wurtzite AlN with Mg on 8.33% of the cation sites and Si on 8.33% of the cation sites, stress-free, one quasi-random Al40Mg4Si4N48 cell / HSE (remark: not checked against measurements) / lattice parameter a 3.110 Å / cell parameter c 4.979 Å
a-SiO2 slab with 4.1 surface OH per nm², reaction O-H* + TiCl4 → O-TiCl3* + HCl at a full inhibitor layer of bis(dimethylamino)dimethylsilane (bound by SiMe2(NMe2)2 + H* → SiC4H12N* + C2H7N; 2.1 per nm²), slab cell with a surface area of 1.45 nm² / r2SCAN+rVV10 (remark: one patch of a glass that a learned potential made; the slab has a lower form) / transition-state H–Cl distance (reacting atoms) 1.40 Å / transition-state Ti–O distance (reacting atoms) 1.93 Å / transition-state O–H distance (reacting atoms) 1.42 Å / transition-state Ti–Cl distance (reacting atoms) 2.86 Å
aqueous [ScCl(H2O)7]²⁺ ion, square antiprismatic, singlet / ωB97M-V/SMD//B3LYP-D4 with no outer waters / Wiberg bond index (WBI) between Sc and Cl 0.61 / lowest Sc–OH2 Wiberg bond index 0.28 / highest WBI among the Sc–H2O bonds 0.33
gaseous IrCl(CO)2⁺, doublet, cation of: dicarbonylchloroiridium / ωB97X-D3(BJ) / minimum Hirshfeld spin population on a single CO ligand 0.00 / highest CO ligand spin population (Hirshfeld) 0.03
F atom loss from gaseous LuF3 to form LuF2 / ωB97M-V//ωB97X-D3(BJ) (remark: not checked against measurements) / bond dissociation energy (BDE) at 0 K 6.49 eV
O-precovered Ru(0001) (0.25 ML, hcp sites, 2×2), surface Ru atom (bonded to 9 Ru, and to N of the adsorbate; 1.2 Å below the adsorbate-free surface's top heavy atom) beside the adsorbed product of the step N2H4 → NHNH2* + H* (N2H4 dissociates at a bond to H), coverage = 0.99/nm2 / RPBE ΔSCF on r2SCAN+rVV10 geometries (remark: the product may have lower forms) / Ru 3d5/2 core-level binding energy relative to EF (calibrated against one experimental peak) 279.69 eV / Ru 3d5/2 core-level shift with respect to the substrate line -0.31 eV
WSi2 (C11b) (211) twin boundary with W on Si sites, antisite coverage of 1 atom per 0.85 nm² / GGA-PBEsol (remark: not checked against measurements) / Rice-Wang change in work of separation per antisite atom, with the antisite atom left at its as-cleaved site (negative = embrittling) 0.67 eV
amorphous InGaZnO4 with a low mass density of 5.24 g cm⁻³, Zn atom (bonded to 4 O; 3.89 Å from the defect) at an O vacancy holding one H (charge -1; as H on metal; the missing O was bonded to 1 Ga and 2 Zn; nearest metals Zn at 1.6 Å, Ga at 1.7 Å, Zn at 2.1 Å, Zn at 2.8 Å and Zn at 3.7 Å) / LAK on r2SCAN geometries (remark: such values missed their lab check; a learned potential made the glass; it may ionize in a larger cell; metals trap two of the electrons, and in HSE06 such forms are almost never as stable as charge +1; the sign means little, as η is near 1) / zinc-67 quadrupolar coupling C_Q 12.1 MHz
Al3Sc (scandium trialuminide) (Pm-3m), interstitial Cl diffusion, p(Cl2) = 1 bar, dilute-solution approximation, compound formation neglected / r2SCAN + harmonic transition-state theory (remark: not checked against measurements) / log₁₀[Φ/(atoms m⁻¹ s⁻¹)] at 100 °C -34.3 / log₁₀[Φ/(atoms m⁻¹ s⁻¹)] at 400 °C -11.0 / log₁₀[Φ/(atoms m⁻¹ s⁻¹)] at 800 °C -0.1
antimony-doped 4H-SiC (P6_3mc) containing 1.3×10²¹ cm⁻³ of substitutional Sb_Si (2.78% of that sublattice), r2SCAN cell dimensions of the dopant-free crystal, periodic neutral dopants, k site 4-fold coordinated by C, local point group 3m, spin-orbit effects excluded / LAK on r2SCAN geometries (remark: not checked against measurements; another form is close in energy, and other methods may prefer it) / v_doped/v_undoped (band velocity at the Fermi surface, supercell folding corrected) 1 / Bloch spectral weight of the unfolded band at the Fermi level EF 97 % / fraction of the band's weight on antimony at the Fermi surface 8.1 % / contribution of the replaced host atom to the band at the Fermi surface before doping 1.9 %
aqueous cleavage of the Sn-O bond of Sn(CH3)(OH)2-OSn(OH)2CH3 (a cluster model of a tin-oxo resist) by acetic acid, 1 M etchant, 3 more waters treated explicitly, bond from the metal to the incoming group forms first / r2SCAN-D4/SMD//B3LYP-D4 (remark: this method missed its lab check; includes the metal's uptake of water; the metal may hold too few waters; forms with a further bridge, which can be much lower, were left out) / Gibbs free energy of the reactant complex relative to the separated reactants at 25 °C -15.0 kJ mol⁻¹ / Gibbs free energy of the intermediate (bond intact, new non-water ligand on the metal) relative to the separated reactants at 25 °C -36.9 kJ mol⁻¹ / G_rel of the product complex (25 °C, reference: infinitely separated reactants) -24.9 kJ mol⁻¹
α-aluminium oxide, Re substitutional on Al (ReAl), q = +1, 3 unpaired spins / r2SCAN + T-matrix (remark: not checked against measurements; the defect's scattering is probably a little low; a weak resonance can come from the cell's size; leaves out scattering by the defect's spin or reorientation) / resonance frequency for phonon scattering 4.1 THz
amorphous Si3N4 film surface with NH2 and NH site densities of 4.3 and 4.3 nm⁻², respectively, dimethylbis(methylcyclopentadienyl)hafnium adsorbed on a full inhibitor layer of acetic acid (bound by AcOH + NH2* → C2H3O2* + NH3; 4.3 per nm²), slab cell with a surface area of 1.16 nm² / transition-state theory on r2SCAN+rVV10 (remark: not checked against measurements; one patch of a glass that a learned potential made; the slab has a lower form; with estimated vibrations) / Arrhenius activation energy Ea,des for desorption of the intact molecule, T = 250 °C 0.82 eV / log10 of the pre-exponential factor for molecular desorption in s⁻¹ at 250 °C 18.4 / lg(k_des/s⁻¹), molecular desorption, T = 150 °C 8.6 / lg(k_des/s⁻¹), molecular desorption, T = 250 °C 10.5 / lg(k_des/s⁻¹), molecular desorption, T = 350 °C 11.7
gaseous SiEt2Cl2, name: dichlorodiethylsilane / ωB97M-V without VV10//ωB97X-D3(BJ) (remark: not checked against measurements) / electronic contribution to the mean static polarizability 15.1 Å³
In-doped layered hexagonal AlN (33.3% of cation sites, layers held flat), fully relaxed, single Al32In16N48 SQS / HSE06 on r2SCAN+rVV10 geometries (remark: not checked against measurements) / relative energy with respect to the wurtzite phase 350.6 meV per formula unit
fluorinated anatase TiO2(001), with 4.7 terminal F per nm² / r2SCAN ΔSCF on r2SCAN+rVV10 geometries (remark: its lab check passed, but had no case like this; the real surface's full reconstruction is left out; its calibration, in a metal, may not carry over) / EB(Ti 2p3/2) (interior site ~5 Å deep, E_vac = 0, calibrated to one experimental line) 464.37 eV